Simulation summary

At the r2SCAN+D3(BJ) level, TiZr3SeTe7 in Pm shows a mean Ti-site bond distance (CN = 6) of 2.766 Å. According to r2SCAN+D3(BJ), monoclinic Ti2SSeTe2 in Pm, no. 6 has a mean Ti-site bond distance (CN = 6) of 2.623 Å. According to r2SCAN+D3(BJ), monoclinic TiSn3Se8 in P2/m, no. 10 has a mean Ti-site bond distance (CN = 6) of 2.596 Å. According to r2SCAN+D3(BJ), monoclinic TiPt2S2Se4 in Cm, no. 8 has a mean Ti-site bond distance (CN = 6) of 2.504 Å. At the r²SCAN level, monoclinic hafnium titanate (HfTiO4) in P2/c, no. 13 shows a mean Ti-site bond distance (CN = 6) of 1.972 Å. According to r2SCAN+rVV10, monoclinic HfTiS4 in C2/c, no. 15 has a mean Ti-site bond distance (CN = 6) of 2.441 Å. At the r²SCAN level, monoclinic TiSi3O8 in P2/m, no. 10 shows a mean Ti-site bond distance (CN = 6) of 1.928 Å.